Relaxed structures from a DFT study of Ge on Ta's site at the 1/2⟨111⟩ 71° mixed dislocation in Ta (Im-3m)

They can include metastable forms and reference structures, such as a clean host or a free molecule. Learned potentials proposed many of the starting structures, and made any amorphous part.

The defect in the dipole's cell (GeTa413), relaxed in PBEsol with the first 225 atoms held:
414
Lattice="30.8487 0 -0.4737 1.2608 27.9065 0.4453 0 0 8.5265" pbc="T T T"
Ta 18.21 3.347 -0.18
Ta 26.488 3.178 -0.105
Ta 22.396 5.496 -0.124
Ta 30.56 5.538 -0.113
Ta 26.447 7.771 -0.126
Ta 18.468 7.927 -0.065
Ta 14.782 10.532 0.032
Ta 14.874 15.332 0.028
Ta 7.152 10.682 0.148
Ta 10.999 13.112 0.087
Ta 3.541 8.005 0.234
Ta 10.897 8.396 0.165
Ta 4.018 3.467 0.433
Ta 8.194 5.916 0.442
Ta 8.321 1.388 0.553
Ta 16.731 1.161 0.71
Ta 12.544 3.618 0.685
Ta 20.988 3.244 0.791
Ta 25.112 5.465 0.83
Ta 16.938 5.655 0.817
Ta 29.119 7.811 0.797
Ta 29.246 3.231 0.864
Ta 21.11 7.844 0.857
Ta 17.312 10.373 0.935
Ta 13.34 8.198 1.018
Ta 13.573 13.009 0.996
Ta 13.613 17.757 0.997
Ta 9.647 20.142 1.04
Ta 13.698 22.417 1.038
Ta 9.606 24.735 1.019
Ta 5.402 26.893 0.951
Ta 6.077 8.172 1.098
Ta 9.707 10.812 1.052
Ta 9.69 15.467 1.05
Ta 13.751 26.983 1.077
Ta 2.459 5.63 1.303
Ta 2.677 1.157 1.415
Ta 6.875 3.611 1.431
Ta 11.108 1.388 1.567
Ta 19.551 1.027 1.691
Ta 15.388 3.482 1.689
Ta 11.217 5.923 1.664
Ta 23.741 3.183 1.763
Ta 27.831 5.48 1.782
Ta 19.676 5.563 1.765
Ta 23.771 7.785 1.788
Ta 19.88 10.25 1.843
Ta 15.867 8.04 1.885
Ta 8.526 8.387 1.937
Ta 16.119 12.861 1.906
Ta 16.213 17.662 1.913
Ta 8.203 26.988 1.936
Ta 12.26 10.707 1.957
Ta 8.401 13.1 2.016
Ta 12.291 15.434 1.957
Ta 8.356 17.796 2.011
Ta 12.322 20.127 1.968
Ta 16.417 22.349 1.992
Ta 8.263 22.433 1.974
Ta 12.353 24.729 1.994
Ta 4.626 10.489 2.079
Ta 16.543 26.885 2.065
Ta 0.925 7.888 2.187
Ta 1.184 3.33 2.306
Ta 5.258 5.752 2.266
Ta 5.515 1.293 2.397
Ta 9.711 3.66 2.478
Ta 13.907 1.295 2.568
Ta 26.488 3.178 2.737
Ta 18.21 3.347 2.662
Ta 22.396 5.496 2.718
Ta 30.56 5.538 2.73
Ta 14.147 5.773 2.69
Ta 26.447 7.771 2.716
Ta 18.468 7.927 2.778
Ta 14.782 10.532 2.874
Ta 10.998 13.112 2.929
Ta 14.874 15.332 2.871
Ta 10.988 17.809 2.925
Ta 14.983 20.069 2.899
Ta 10.982 22.448 2.926
Ta 6.848 24.683 2.892
Ta 10.978 27.022 2.926
Ta 10.897 8.396 3.007
Ta 7.152 10.682 2.99
Ta 15.106 24.668 2.965
Ta 3.541 8.005 3.076
Ta 4.018 3.467 3.275
Ta 8.194 5.916 3.284
Ta 8.321 1.388 3.396
Ta 12.544 3.618 3.527
Ta 16.731 1.161 3.552
Ta 20.988 3.244 3.633
Ta 29.119 7.81 3.639
Ta 29.246 3.231 3.706
Ta 25.112 5.465 3.672
Ta 16.938 5.655 3.659
Ta 21.11 7.844 3.699
Ta 17.312 10.373 3.777
Ta 13.573 13.009 3.838
Ta 13.613 17.757 3.839
Ta 5.402 26.893 3.793
Ta 6.078 8.172 3.94
Ta 13.341 8.199 3.86
Ta 9.707 10.812 3.894
Ta 9.69 15.466 3.893
Ta 9.647 20.142 3.882
Ta 13.698 22.417 3.88
Ta 9.606 24.735 3.861
Ta 13.751 26.983 3.919
Ta 2.459 5.63 4.145
Ta 2.677 1.157 4.257
Ta 6.875 3.611 4.273
Ta 11.108 1.388 4.409
Ta 19.551 1.027 4.533
Ta 15.388 3.482 4.531
Ta 11.216 5.923 4.506
Ta 23.74 3.183 4.605
Ta 27.831 5.48 4.624
Ta 19.676 5.563 4.607
Ta 23.771 7.785 4.63
Ta 15.867 8.04 4.727
Ta 19.88 10.25 4.685
Ta 16.119 12.861 4.748
Ta 8.527 8.387 4.779
Ta 12.26 10.707 4.799
Ta 12.291 15.434 4.799
Ta 16.213 17.662 4.755
Ta 12.322 20.127 4.81
Ta 16.417 22.349 4.834
Ta 8.263 22.433 4.816
Ta 12.353 24.729 4.836
Ta 8.203 26.988 4.778
Ta 4.626 10.489 4.921
Ta 8.401 13.1 4.858
Ta 8.356 17.796 4.853
Ta 16.543 26.885 4.907
Ta 0.925 7.888 5.029
Ta 1.184 3.33 5.148
Ta 5.258 5.752 5.108
Ta 5.515 1.293 5.239
Ta 9.711 3.66 5.32
Ta 13.907 1.295 5.41
Ta 18.21 3.347 5.504
Ta 14.147 5.773 5.532
Ta 26.488 3.178 5.58
Ta 22.396 5.496 5.561
Ta 30.56 5.538 5.572
Ta 26.447 7.771 5.558
Ta 18.468 7.927 5.62
Ta 14.782 10.532 5.716
Ta 14.874 15.332 5.713
Ta 14.984 20.069 5.741
Ta 6.848 24.683 5.734
Ta 10.897 8.396 5.849
Ta 7.152 10.682 5.833
Ta 10.999 13.113 5.771
Ta 10.988 17.809 5.767
Ta 10.982 22.448 5.768
Ta 15.106 24.668 5.807
Ta 10.978 27.022 5.768
Ta 3.541 8.005 5.918
Ta 4.018 3.467 6.117
Ta 8.194 5.916 6.127
Ta 8.321 1.388 6.238
Ta 16.731 1.161 6.394
Ta 12.544 3.618 6.369
Ta 20.988 3.244 6.476
Ta 29.246 3.231 6.548
Ta 25.112 5.465 6.514
Ta 16.938 5.655 6.501
Ta 21.11 7.843 6.541
Ta 29.119 7.811 6.482
Ta 17.312 10.373 6.619
Ta 5.402 26.893 6.635
Ta 13.341 8.198 6.702
Ta 9.707 10.812 6.736
Ta 13.573 13.009 6.68
Ta 9.69 15.467 6.735
Ta 13.613 17.757 6.681
Ta 9.647 20.142 6.724
Ta 13.698 22.417 6.722
Ta 9.606 24.735 6.703
Ta 6.077 8.172 6.782
Ta 13.751 26.983 6.761
Ta 2.459 5.63 6.987
Ta 2.677 1.157 7.099
Ta 6.875 3.611 7.115
Ta 11.108 1.388 7.251
Ta 11.217 5.923 7.347
Ta 19.551 1.027 7.376
Ta 23.741 3.183 7.447
Ta 15.388 3.482 7.373
Ta 19.676 5.563 7.45
Ta 27.831 5.48 7.467
Ta 23.771 7.785 7.473
Ta 19.88 10.25 7.527
Ta 15.867 8.04 7.57
Ta 8.527 8.387 7.621
Ta 12.26 10.707 7.641
Ta 16.119 12.861 7.591
Ta 12.291 15.434 7.642
Ta 16.213 17.662 7.598
Ta 8.203 26.988 7.62
Ta 8.401 13.1 7.7
Ta 8.356 17.796 7.695
Ta 12.322 20.127 7.653
Ta 16.417 22.349 7.676
Ta 8.263 22.433 7.659
Ta 12.353 24.729 7.678
Ta 16.543 26.885 7.75
Ta 4.626 10.49 7.763
Ta 0.925 7.888 7.871
Ta 1.184 3.33 7.99
Ta 5.258 5.752 7.95
Ta 5.515 1.293 8.081
Ta 9.712 3.66 8.162
Ta 13.907 1.295 8.252
Ta 14.147 5.772 8.374
Ta 10.988 17.809 8.61
Ta 14.983 20.069 8.584
Ta 10.982 22.448 8.611
Ta 6.848 24.683 8.577
Ta 15.106 24.668 8.65
Ta 10.978 27.022 8.611
Ta 22.346 0.927 -0.166
Ta 30.351 10.194 -0.191
Ta 30.257 14.952 -0.198
Ta 22.48 10.159 -0.084
Ta 26.402 12.45 -0.14
Ta 22.529 14.921 -0.087
Ta 30.686 1.015 -0.035
Ta 18.663 12.717 -0.028
Ta 7.091 15.406 0.148
Ta 19.143 22.258 0.098
Ta 3.279 12.8 0.21
Ta 23.526 24.304 0.226
Ta 19.356 26.754 0.203
Ta 27.851 21.946 0.448
Ta 27.771 26.508 0.357
Ta 25.288 19.56 0.694
Ta 25.118 0.886 0.827
Ta 25.102 10.105 0.83
Ta 28.999 12.508 0.767
Ta 25.087 14.791 0.825
Ta 28.949 17.232 0.766
Ta 21.218 12.589 0.881
Ta 17.436 15.202 0.939
Ta 21.334 17.396 0.881
Ta 17.627 19.982 0.983
Ta 5.537 22.378 1.028
Ta 1.215 24.434 0.957
Ta 5.829 12.969 1.113
Ta 5.741 17.719 1.108
Ta 21.916 22.144 1.058
Ta 17.876 24.568 1.093
Ta 2.086 10.319 1.183
Ta 1.96 15.114 1.182
Ta 1.732 19.906 1.162
Ta 22.183 26.623 1.185
Ta 26.381 24.232 1.267
Ta 30.567 26.607 1.363
Ta 30.827 22.142 1.499
Ta 27.734 10.118 1.744
Ta 27.685 14.824 1.731
Ta 31.463 17.428 1.676
Ta 27.891 0.92 1.821
Ta 23.8 12.486 1.797
Ta 19.982 15.059 1.848
Ta 23.866 17.239 1.781
Ta 27.616 19.517 1.797
Ta 20.235 19.872 1.876
Ta 4.058 24.583 1.926
Ta 4.323 20.024 2.049
Ta 0.727 12.634 2.147
Ta 4.513 15.277 2.084
Ta 24.829 21.991 2.054
Ta 20.69 24.436 2.065
Ta 24.991 26.518 2.182
Ta 29.208 24.282 2.324
Ta 30.266 14.936 2.649
Ta 22.346 0.927 2.676
Ta 30.352 10.193 2.651
Ta 26.401 12.45 2.701
Ta 26.403 17.114 2.703
Ta 22.772 19.731 2.741
Ta 30.012 19.729 2.698
Ta 30.689 1.018 2.808
Ta 22.479 10.158 2.758
Ta 18.661 12.716 2.814
Ta 22.526 14.921 2.753
Ta 18.788 17.542 2.82
Ta 2.56 26.752 2.816
Ta 2.785 22.283 2.932
Ta 19.147 22.255 2.938
Ta 7.091 15.406 2.991
Ta 6.976 20.103 2.96
Ta 19.359 26.752 3.046
Ta 3.28 12.8 3.051
Ta 3.157 17.59 3.054
Ta 23.544 24.292 3.065
Ta 27.775 26.512 3.201
Ta 27.875 21.975 3.308
Ta 28.997 12.505 3.611
Ta 28.933 17.224 3.61
Ta 25.233 19.529 3.554
Ta 25.117 0.886 3.669
Ta 25.103 10.105 3.672
Ta 21.218 12.588 3.725
Ta 25.092 14.806 3.66
Ta 21.328 17.39 3.723
Ta 17.437 15.202 3.781
Ta 17.63 19.982 3.823
Ta 1.215 24.434 3.796
Ta 21.929 22.149 3.9
Ta 5.535 22.377 3.872
Ta 17.877 24.567 3.934
Ta 2.087 10.316 4.025
Ta 5.829 12.969 3.955
Ta 1.962 15.117 4.025
Ta 5.741 17.719 3.95
Ta 1.711 19.904 4.004
Ta 22.189 26.616 4.028
Ta 26.386 24.236 4.111
Ta 30.57 26.609 4.208
Ta 30.827 22.141 4.344
Ta 31.453 17.425 4.528
Ta 27.734 10.118 4.585
Ta 23.798 12.485 4.637
Ta 27.694 14.817 4.578
Ta 23.847 17.235 4.632
Ta 27.89 0.92 4.663
Ta 19.981 15.06 4.69
Ta 27.551 19.512 4.715
Ta 20.243 19.874 4.727
Ta 4.054 24.583 4.768
Ta 4.514 15.276 4.926
Ta 4.32 20.025 4.891
Ta 24.854 21.985 4.912
Ta 20.689 24.439 4.906
Ta 0.728 12.635 4.99
Ta 24.993 26.519 5.026
Ta 29.204 24.279 5.166
Ta 22.347 0.928 5.519
Ta 30.352 10.193 5.493
Ta 26.399 12.449 5.545
Ta 30.268 14.924 5.482
Ta 26.374 17.098 5.539
Ta 22.48 10.16 5.6
Ta 22.528 14.918 5.596
Ta 22.78 19.732 5.59
Ta 29.998 19.737 5.552
Ta 30.687 1.016 5.65
Ta 18.662 12.717 5.657
Ta 18.79 17.543 5.664
Ta 2.559 26.753 5.66
Ta 7.092 15.407 5.833
Ta 6.973 20.103 5.803
Ta 2.788 22.281 5.773
Ta 19.145 22.256 5.781
Ta 3.28 12.8 5.895
Ta 3.154 17.594 5.893
Ta 23.535 24.298 5.904
Ta 19.357 26.755 5.886
Ta 27.772 26.51 6.045
Ta 27.852 21.935 6.162
Ta 25.283 19.574 6.439
Ta 25.118 0.885 6.512
Ta 25.104 10.105 6.514
Ta 28.997 12.507 6.453
Ta 25.094 14.811 6.509
Ta 28.941 17.227 6.451
Ta 21.219 12.588 6.566
Ta 17.437 15.202 6.624
Ta 21.33 17.395 6.567
Ta 1.213 24.434 6.637
Ta 17.625 19.981 6.666
Ta 21.904 22.146 6.739
Ta 5.536 22.378 6.712
Ta 5.828 12.97 6.797
Ta 5.739 17.718 6.792
Ta 1.701 19.909 6.846
Ta 17.877 24.569 6.777
Ta 2.086 10.318 6.867
Ta 1.962 15.114 6.867
Ta 26.376 24.22 6.941
Ta 22.183 26.622 6.868
Ta 30.565 26.602 7.049
Ta 30.829 22.142 7.187
Ta 27.734 10.12 7.429
Ta 27.685 14.81 7.42
Ta 31.465 17.433 7.367
Ta 27.89 0.917 7.505
Ta 23.799 12.488 7.477
Ta 19.982 15.059 7.532
Ta 23.863 17.243 7.468
Ge 27.625 19.444 7.532
Ta 20.234 19.877 7.567
Ta 4.054 24.582 7.611
Ta 4.326 20.026 7.727
Ta 24.745 22.032 7.743
Ta 20.687 24.44 7.747
Ta 0.727 12.638 7.835
Ta 4.513 15.277 7.768
Ta 24.991 26.517 7.864
Ta 29.19 24.262 8.014
Ta 26.398 17.113 8.384
Ta 22.796 19.733 8.432
Ta 30.031 19.746 8.376
Ta 18.792 17.542 8.506
Ta 2.559 26.752 8.501
Ta 6.978 20.103 8.646
Ta 2.795 22.284 8.617
Ta 3.16 17.59 8.735

The defect in the dipole's cell (GeTa413), relaxed in PBEsol with the first 225 atoms held:
414
Lattice="30.8487 0 -0.4737 1.2608 27.9065 0.4453 0 0 8.5265" pbc="T T T"
Ta 30.353 10.195 -0.191
Ta 22.396 5.496 -0.124
Ta 30.56 5.538 -0.113
Ta 26.447 7.771 -0.126
Ta 18.468 7.927 -0.065
Ta 22.48 10.155 -0.084
Ta 14.782 10.532 0.032
Ta 14.874 15.332 0.028
Ta 7.152 10.682 0.148
Ta 10.999 13.112 0.087
Ta 7.092 15.407 0.147
Ta 3.541 8.005 0.234
Ta 10.897 8.396 0.165
Ta 3.28 12.8 0.208
Ta 4.018 3.467 0.433
Ta 8.194 5.916 0.442
Ta 8.321 1.388 0.553
Ta 12.544 3.618 0.685
Ta 25.112 5.465 0.83
Ta 16.938 5.655 0.817
Ta 29.119 7.811 0.797
Ta 25.105 10.104 0.831
Ta 21.11 7.844 0.857
Ta 17.312 10.373 0.935
Ta 13.34 8.198 1.018
Ta 13.573 13.009 0.996
Ta 13.613 17.757 0.997
Ta 9.647 20.142 1.04
Ta 5.534 22.376 1.026
Ta 9.606 24.735 1.019
Ta 5.402 26.893 0.951
Ta 6.077 8.172 1.098
Ta 9.707 10.812 1.052
Ta 5.829 12.969 1.112
Ta 9.69 15.467 1.05
Ta 5.74 17.719 1.105
Ta 13.751 26.983 1.077
Ta 2.086 10.318 1.183
Ta 2.459 5.63 1.303
Ta 2.677 1.157 1.415
Ta 6.875 3.611 1.431
Ta 11.108 1.388 1.567
Ta 15.388 3.482 1.689
Ta 11.217 5.923 1.664
Ta 27.736 10.117 1.745
Ta 27.831 5.48 1.782
Ta 19.676 5.563 1.765
Ta 23.771 7.785 1.788
Ta 19.88 10.25 1.843
Ta 15.867 8.04 1.885
Ta 8.526 8.387 1.937
Ta 16.119 12.861 1.906
Ta 8.203 26.988 1.936
Ta 12.26 10.707 1.957
Ta 8.401 13.1 2.016
Ta 12.291 15.434 1.957
Ta 8.356 17.796 2.011
Ta 12.322 20.127 1.968
Ta 8.263 22.433 1.974
Ta 12.353 24.729 1.994
Ta 4.626 10.489 2.079
Ta 0.728 12.636 2.148
Ta 4.515 15.278 2.082
Ta 0.925 7.888 2.187
Ta 1.184 3.33 2.306
Ta 5.258 5.752 2.266
Ta 5.515 1.293 2.397
Ta 9.711 3.66 2.478
Ta 13.907 1.295 2.568
Ta 22.396 5.496 2.718
Ta 30.56 5.538 2.73
Ta 14.147 5.773 2.69
Ta 26.447 7.771 2.716
Ta 30.353 10.195 2.651
Ta 18.468 7.927 2.778
Ta 22.48 10.155 2.758
Ta 14.782 10.532 2.874
Ta 10.998 13.112 2.929
Ta 14.874 15.332 2.871
Ta 10.988 17.809 2.925
Ta 10.982 22.448 2.926
Ta 6.848 24.683 2.892
Ta 10.978 27.022 2.926
Ta 10.897 8.396 3.007
Ta 7.152 10.682 2.99
Ta 7.092 15.407 2.989
Ta 6.974 20.103 2.959
Ta 3.541 8.005 3.076
Ta 3.28 12.8 3.051
Ta 4.018 3.467 3.275
Ta 8.194 5.916 3.284
Ta 8.321 1.388 3.396
Ta 12.544 3.618 3.527
Ta 29.119 7.81 3.639
Ta 25.112 5.465 3.672
Ta 16.938 5.655 3.659
Ta 21.11 7.844 3.699
Ta 25.105 10.104 3.673
Ta 17.312 10.373 3.777
Ta 13.573 13.009 3.838
Ta 13.613 17.757 3.839
Ta 5.402 26.893 3.793
Ta 6.078 8.172 3.94
Ta 13.341 8.199 3.86
Ta 9.707 10.812 3.894
Ta 9.69 15.466 3.893
Ta 5.74 17.719 3.947
Ta 9.647 20.142 3.882
Ta 5.534 22.376 3.869
Ta 9.606 24.735 3.861
Ta 13.751 26.983 3.919
Ta 2.086 10.318 4.026
Ta 5.829 12.969 3.954
Ta 2.459 5.63 4.145
Ta 2.677 1.157 4.257
Ta 6.875 3.611 4.273
Ta 11.108 1.388 4.409
Ta 15.388 3.482 4.531
Ta 11.216 5.923 4.506
Ta 27.831 5.48 4.624
Ta 19.676 5.563 4.607
Ta 23.771 7.785 4.63
Ta 27.736 10.117 4.587
Ta 15.867 8.04 4.727
Ta 19.88 10.25 4.685
Ta 16.119 12.861 4.748
Ta 8.527 8.387 4.779
Ta 12.26 10.707 4.799
Ta 12.291 15.434 4.799
Ta 12.322 20.127 4.81
Ta 8.263 22.433 4.816
Ta 12.353 24.729 4.836
Ta 8.203 26.988 4.778
Ta 4.626 10.489 4.921
Ta 8.401 13.1 4.858
Ta 4.515 15.278 4.924
Ta 8.356 17.796 4.853
Ta 0.925 7.888 5.029
Ta 0.728 12.636 4.99
Ta 1.184 3.33 5.148
Ta 5.258 5.752 5.108
Ta 5.515 1.293 5.239
Ta 9.711 3.66 5.32
Ta 13.907 1.295 5.41
Ta 14.147 5.773 5.532
Ta 30.353 10.195 5.493
Ta 22.396 5.496 5.561
Ta 30.56 5.538 5.572
Ta 26.447 7.771 5.558
Ta 18.468 7.927 5.62
Ta 22.48 10.155 5.601
Ta 14.782 10.532 5.716
Ta 14.874 15.332 5.713
Ta 6.848 24.683 5.734
Ta 10.897 8.396 5.849
Ta 7.152 10.682 5.833
Ta 10.999 13.113 5.771
Ta 7.092 15.407 5.831
Ta 10.988 17.809 5.767
Ta 6.974 20.103 5.801
Ta 10.982 22.448 5.768
Ta 10.978 27.022 5.768
Ta 3.541 8.005 5.918
Ta 3.28 12.8 5.893
Ta 4.018 3.467 6.117
Ta 8.194 5.916 6.127
Ta 8.321 1.388 6.238
Ta 12.544 3.618 6.369
Ta 25.112 5.465 6.514
Ta 16.938 5.655 6.501
Ta 21.11 7.843 6.541
Ta 29.119 7.811 6.482
Ta 25.105 10.104 6.515
Ta 17.312 10.373 6.619
Ta 5.402 26.893 6.635
Ta 13.341 8.198 6.702
Ta 9.707 10.812 6.736
Ta 13.573 13.009 6.68
Ta 9.69 15.467 6.735
Ta 13.613 17.757 6.681
Ta 9.647 20.142 6.724
Ta 5.534 22.376 6.711
Ta 9.606 24.735 6.703
Ta 6.077 8.172 6.782
Ta 5.829 12.969 6.796
Ta 5.74 17.719 6.789
Ta 13.751 26.983 6.761
Ta 2.086 10.318 6.868
Ta 2.459 5.63 6.987
Ta 2.677 1.157 7.099
Ta 6.875 3.611 7.115
Ta 11.108 1.388 7.251
Ta 11.217 5.923 7.347
Ta 15.388 3.482 7.373
Ta 19.676 5.563 7.45
Ta 27.736 10.117 7.43
Ta 27.831 5.48 7.467
Ta 23.771 7.785 7.473
Ta 19.88 10.25 7.527
Ta 15.867 8.04 7.57
Ta 8.527 8.387 7.621
Ta 12.26 10.707 7.641
Ta 16.119 12.861 7.591
Ta 12.291 15.434 7.642
Ta 8.203 26.988 7.62
Ta 8.401 13.1 7.7
Ta 8.356 17.796 7.695
Ta 12.322 20.127 7.653
Ta 8.263 22.433 7.659
Ta 12.353 24.729 7.678
Ta 4.626 10.49 7.763
Ta 0.728 12.636 7.832
Ta 4.515 15.278 7.767
Ta 0.925 7.888 7.871
Ta 1.184 3.33 7.99
Ta 5.258 5.752 7.95
Ta 5.515 1.293 8.081
Ta 9.712 3.66 8.162
Ta 13.907 1.295 8.252
Ta 14.147 5.772 8.374
Ta 10.988 17.809 8.61
Ta 6.974 20.103 8.643
Ta 10.982 22.448 8.611
Ta 6.848 24.683 8.577
Ta 10.978 27.022 8.611
Ta 22.348 0.925 -0.155
Ta 18.212 3.346 -0.177
Ta 30.258 14.941 -0.2
Ta 26.485 3.172 -0.101
Ta 26.4 12.458 -0.137
Ta 22.529 14.913 -0.092
Ta 30.688 1.02 -0.033
Ta 18.662 12.708 -0.027
Ta 19.14 22.25 0.093
Ta 19.358 26.751 0.208
Ta 23.52 24.339 0.288
Ta 27.767 26.504 0.37
Ta 28.04 21.996 0.498
Ta 16.731 1.163 0.712
Ta 25.115 0.883 0.842
Ta 20.991 3.243 0.793
Ta 28.997 12.509 0.768
Ta 25.097 14.829 0.824
Ta 28.937 17.23 0.76
Ta 25.176 19.62 0.75
Ta 29.243 3.228 0.866
Ta 21.225 12.58 0.883
Ta 17.432 15.193 0.938
Ta 21.307 17.364 0.879
Ta 17.613 19.98 0.972
Ta 13.695 22.417 1.036
Ta 1.244 24.456 0.958
Ta 1.71 19.904 1.145
Ta 21.933 22.123 1.057
Ta 17.88 24.564 1.094
Ta 1.961 15.113 1.177
Ta 22.173 26.629 1.209
Ta 26.418 24.266 1.316
Ta 30.578 26.62 1.369
Ta 30.875 22.162 1.496
Ta 19.555 1.029 1.7
Ta 27.685 14.824 1.74
Ta 31.463 17.424 1.674
Ta 27.889 0.925 1.829
Ta 23.741 3.181 1.768
Ta 23.806 12.488 1.795
Ta 19.98 15.044 1.846
Ta 23.844 17.24 1.779
Ta 27.543 19.533 1.797
Ta 16.211 17.658 1.911
Ta 20.213 19.859 1.862
Ta 4.066 24.586 1.927
Ta 4.321 20.022 2.042
Ta 16.412 22.35 1.987
Ta 24.906 22.052 2.118
Ta 20.705 24.425 2.072
Ta 16.543 26.885 2.067
Ta 24.985 26.519 2.21
Ta 29.236 24.298 2.336
Ta 30.256 14.945 2.641
Ta 30.002 19.747 2.64
Ta 22.351 0.923 2.691
Ta 26.486 3.177 2.741
Ta 18.211 3.347 2.665
Ta 26.402 12.455 2.706
Ta 22.53 14.909 2.748
Ta 26.384 17.138 2.709
Ta 22.744 19.706 2.705
Ta 30.69 1.023 2.81
Ta 18.662 12.71 2.814
Ta 18.777 17.528 2.812
Ta 2.569 26.76 2.819
Ta 14.981 20.069 2.897
Ta 2.797 22.283 2.928
Ta 19.148 22.25 2.934
Ta 3.155 17.593 3.043
Ta 15.105 24.669 2.965
Ta 23.543 24.287 3.111
Ta 19.362 26.748 3.051
Ta 27.779 26.521 3.228
Ta 27.886 21.994 3.317
Ta 16.734 1.161 3.554
Ta 20.991 3.241 3.638
Ta 28.997 12.509 3.61
Ta 28.934 17.233 3.603
Ta 25.186 19.584 3.608
Ta 25.113 0.877 3.686
Ta 29.243 3.229 3.71
Ta 21.224 12.578 3.724
Ta 25.097 14.826 3.67
Ta 21.312 17.365 3.718
Ta 17.433 15.194 3.78
Ta 17.62 19.977 3.813
Ta 1.241 24.45 3.799
Ta 21.943 22.111 3.902
Ta 13.695 22.417 3.878
Ta 17.884 24.565 3.936
Ta 1.96 15.113 4.02
Ta 1.7 19.906 3.985
Ta 22.188 26.614 4.042
Ta 26.385 24.225 4.153
Ta 30.578 26.617 4.212
Ta 30.856 22.162 4.335
Ta 19.557 1.021 4.542
Ta 31.462 17.423 4.512
Ta 23.743 3.177 4.61
Ta 23.806 12.488 4.637
Ta 27.685 14.825 4.584
Ta 23.841 17.224 4.623
Ta 27.881 0.915 4.671
Ta 19.979 15.039 4.687
Ta 27.552 19.532 4.67
Ta 20.21 19.86 4.704
Ta 16.21 17.657 4.752
Ta 16.409 22.35 4.828
Ta 4.067 24.587 4.77
Ta 4.32 20.023 4.882
Ta 20.705 24.418 4.919
Ta 16.543 26.886 4.908
Ta 24.828 22.027 4.969
Ta 24.99 26.494 5.059
Ta 29.232 24.3 5.182
Ta 22.351 0.915 5.534
Ta 18.214 3.345 5.507
Ta 26.401 12.456 5.548
Ta 30.257 14.941 5.484
Ta 22.733 19.664 5.537
Ta 30.022 19.738 5.48
Ta 26.487 3.173 5.583
Ta 22.528 14.91 5.592
Ta 26.373 17.148 5.553
Ta 30.687 1.021 5.651
Ta 18.663 12.71 5.657
Ta 18.773 17.525 5.653
Ta 14.976 20.067 5.738
Ta 2.569 26.76 5.66
Ta 19.118 22.249 5.769
Ta 2.797 22.283 5.769
Ta 15.104 24.67 5.807
Ta 3.156 17.592 5.885
Ta 19.363 26.748 5.894
Ta 23.525 24.274 5.958
Ta 27.769 26.503 6.065
Ta 28.037 21.984 6.159
Ta 16.733 1.161 6.396
Ta 28.936 17.226 6.439
Ta 25.115 0.875 6.527
Ta 20.993 3.24 6.48
Ta 28.996 12.509 6.453
Ta 25.096 14.827 6.512
Ta 25.188 19.675 6.491
Ta 29.243 3.229 6.55
Ta 21.225 12.579 6.567
Ta 17.432 15.193 6.622
Ta 21.308 17.36 6.566
Ta 1.245 24.45 6.643
Ta 17.607 19.977 6.655
Ta 21.85 22.1 6.717
Ta 13.694 22.417 6.72
Ta 1.712 19.902 6.828
Ta 17.876 24.568 6.779
Ta 1.961 15.112 6.862
Ta 22.196 26.594 6.89
Ta 26.37 24.168 6.997
Ta 30.58 26.615 7.054
Ta 30.878 22.159 7.181
Ta 19.555 1.023 7.379
Ta 27.683 14.828 7.426
Ta 31.468 17.42 7.357
Ta 27.884 0.914 7.514
Ta 23.741 3.177 7.452
Ta 23.805 12.488 7.48
Ta 19.977 15.04 7.529
Ta 23.838 17.251 7.461
Ta 27.6 19.498 7.488
Ta 20.186 19.848 7.544
Ta 16.208 17.657 7.595
Ta 4.067 24.587 7.611
Ta 4.322 20.022 7.724
Ta 16.408 22.35 7.675
Ge 24.516 22.023 7.818
Ta 20.692 24.424 7.761
Ta 16.541 26.887 7.751
Ta 24.998 26.486 7.891
Ta 29.232 24.291 8.014
Ta 30.026 19.744 8.331
Ta 26.374 17.158 8.394
Ta 22.698 19.694 8.378
Ta 18.771 17.526 8.498
Ta 2.573 26.762 8.503
Ta 14.977 20.067 8.582
Ta 2.801 22.284 8.61
Ta 15.102 24.67 8.649
Ta 3.158 17.591 8.728
